W3NbS2Se6 (No. 187); HSE06+D3(BJ) (remark: doubtful: it includes the strain energy of another functional's geometry); E_form: -0.75 eV atom⁻¹
triiron boride (Fe3B) (No. 62), (010) biaxial strain, ε∥ = +2%, ε⊥ = 0; DFT (r2SCAN) (remark: doubtful); E(ε) − E(0): 10.63 meV/atom; average in-plane normal stress (+ tensile, − compressive): 8.461 GPa
TiRhCoGa (F-43m); DFT (r2SCAN) (remark: not the ground state); volume per atom: 13.3 Å^3/atom
Sc-Ni compound Sc5Ni (No. 12); MS-B86bl; calculated VBM–CBM gap: 0.00 eV
ScMoN2 (scandium molybdenum nitride) (No. 166); DFT (PBEsol); volume per atom: 10.3 Å^3/atom
Fe-Ni-Zn compound FeNi4Zn3 (No. 123), +2% (001) biaxial strain; PBEsol+DMFT; maximum dynamically screened moment of a d shell in the paramagnetic state: 2.380 μ_B; maximum short-time (τ = 0) d-shell moment: 2.659 μ_B
NaFeF6 (R-3); DFT (PBEsol); E_form: -2.05 eV atom⁻¹
Fe-Al-In compound Fe9Al8In4 (No. 1), +2.25% (100) biaxial strain; DFT (PBEsol); lattice parameter along the a axis: 6.243 Å; unit cell dimension b: 6.634 Å; lattice parameter c: 8.115 Å; mass per unit volume: 6.333 g/cm³; mean nearest-neighbour distance: 2.483 Å; minimum first-shell distance around In: 2.556 Å
Ta-Nb-Pt compound TaNbPt (No. 129); WC; calculated VBM–CBM gap: 0.00 eV
Ni-Ag compound Ni7Ag4 (No. 12), cell parameters taken from Pt7Ag4; PBEsol+DMFT; calculated VBM–CBM gap: 0.00 eV
Sr-Cu-Ag-Zn compound Sr4CuAg3Zn2 (No. 8), +2% (001) biaxial strain; hybrid DFT (HSE06); near-Fermi-level density of states (DOS, window half-width ≈ 0.2 eV): 0.444 states/eV per atom; E(ε) − E(0): 3.787 meV/atom; average in-plane normal stress (+ tensile, − compressive): 1.059 GPa
SrAg2Se2 (strontium silver selenide) (No. 15), cell parameters taken from SrAg2Te2; B1WC; calculated VBM–CBM gap: 1.21 eV
Co2CrS4 (I-42m); r²SCAN+rVV10 (remark: doubtful); mass per unit volume: 3.688 g/cm³; mean nearest-neighbour distance: 2.168 Å; lattice parameter along the a axis: 5.165 Å; lattice parameter c: 10.06 Å; mean bond length between the Co site and its 4 nearest neighbours: 2.208 Å
AgSrTeBr (No. 129); PET-OMat-S (machine-learned potential); volume per atom: 28.9 Å^3/atom
Rh-Ni compound Rh4Ni3 (No. 8); PBEsol+DMFT; maximum dynamically screened moment of a d shell in the paramagnetic state: 0.259 μ_B; maximum short-time (τ = 0) d-shell moment: 1.292 μ_B; mass enhancement m*/m: 1.589
CH3N3O2Se (P-1), at 4 GPa; rVV10 (remark: without LO-TO splitting); ω_max(Γ): 3128 cm-1